Computed values

a collision-limit estimate on ωB97M(2)//PBE0-D3(BJ) gives the gas-phase reaction MgCp(NMe2) → MgCp + NMe2 (remark: not checked against measurements) a log10 k_∞ (s⁻¹), upper bound, 200 °C of -11.3, a log10 k_∞ (s⁻¹), upper bound, 300 °C of -6.0 and a log10 k_∞ (s⁻¹), upper bound, 400 °C of -2.2.

a collision-limit estimate on CCSD(T)//PBE0-D3(BJ) gives the gas-phase reaction [Zr(NH2)4]2 → 2 Zr(NH2)4 (remark: not checked against measurements) a log10 k_∞ (s⁻¹), upper bound, 200 °C of 1.6, a log10 k_∞ (s⁻¹), upper bound, 300 °C of 5.0 and a log10 k_∞ (s⁻¹), upper bound, 400 °C of 7.3.

a collision-limit estimate on r²SCAN-D4//PBE0-D3(BJ) gives the gas-phase reaction InMe2(OiPr) → InMe(OiPr) + Me (remark: not checked against measurements) a log10 k_∞ (s⁻¹), upper bound, 200 °C of -7.6, a log10 k_∞ (s⁻¹), upper bound, 300 °C of -3.2 and a log10 k_∞ (s⁻¹), upper bound, 400 °C of -0.1.

a collision-limit estimate on PBE0-D3(BJ) gives the gas-phase reaction Ti(GeH3)(NMe2)3 → Ti(NMe2)3 + GeH3 (remark: not checked against measurements) a log10 k_∞ (s⁻¹), upper bound, 200 °C of -7.7, a log10 k_∞ (s⁻¹), upper bound, 300 °C of -3.1 and a log10 k_∞ (s⁻¹), upper bound, 400 °C of 0.1.

a collision-limit estimate on ωB97M(2)//PBE0-D3(BJ) gives the gas-phase reaction BMe2(NEt2) → BMe(NEt2) + Me (remark: not checked against measurements) a log10 k_∞ (s⁻¹), upper bound, 200 °C of -28.8, a log10 k_∞ (s⁻¹), upper bound, 300 °C of -20.5 and a log10 k_∞ (s⁻¹), upper bound, 400 °C of -14.6.

a collision-limit estimate on ωB97M-V//PBE0-D3(BJ) predicts that the gas-phase reaction Al(vinyl)Cl2 → AlCl2 + vinyl (remark: not checked against measurements) has a log10 k_∞ (s⁻¹), upper bound, 200 °C of -24.2, a log10 k_∞ (s⁻¹), upper bound, 300 °C of -16.7 and a log10 k_∞ (s⁻¹), upper bound, 400 °C of -11.4.

a collision-limit estimate on ωB97M-V//PBE0-D3(BJ) gives the gas-phase reaction PMe2(OH) → PMe2 + OH (remark: not checked against measurements) a log10 k_∞ (s⁻¹), upper bound, 200 °C of -26.9, a log10 k_∞ (s⁻¹), upper bound, 300 °C of -19.1 and a log10 k_∞ (s⁻¹), upper bound, 400 °C of -13.6.